Task: estimate the DFT-r2SCAN result for hcp Ru (ε_biax = -1.2% in the (11-20) plane) (remark: without LO-TO splitting).
Answer: highest zone-center phonon 284 cm⁻¹

Q: What does DFT (LDA) give for Nb2Te3Se (space group P3m1) (remark: doubtful: it includes the strain energy of another functional's geometry)?
A: The formation energy is -0.57 eV per atom.

Q: What does DFT (LDA) give for CuSbF2Br2 (space group P4mm) (lattice parameters set to CuSbF2Cl2 values)?
A: The density of states within about 0.2 eV of the Fermi level is 0.091 states/eV per atom.

Q: What does DFT-PBEsol give for NaSn3 (space group Pm-3m) (on the lattice of NaPb3)?
A: The density of states within about 0.2 eV of the Fermi level is 0.467 states/eV per atom, the shear modulus (Hill average) is 9.00 GPa, the Young's modulus (Hill average) is 24.17 GPa, the elastic constant C11 is 35.99 GPa, the elastic constant C12 is 20.33 GPa and the elastic constant C44 is 9.88 GPa.